Simulation summary

Calculations on an In atom (with a share of the trapped electrons; neighbours O at 2.10, 2.24 and 2.25 Å; nearest metal Zn at 3.02 Å; 3.65 Å from the defect) at interstitial H (charge -1; as a hydroxyl; nearest metals Zn at 2.2 Å, Zn at 2.3 Å, In at 2.5 Å, In at 2.6 Å and In at 2.7 Å) in InGaZnO4 (amorphous, quench rate = 270 K/ps) with r²SCAN ΔSCF (remark: not checked against measurements; a learned potential made the glass; metals trap two of the electrons, and in HSE06 such forms are almost never as stable as charge +1; includes a lasting rearrangement of the glass; without the cell's charged background, about 0.2 eV higher per unit of positive charge) yield a ΔBE(In 3d) relative to the In mean in the defect-free film of -0.34 eV.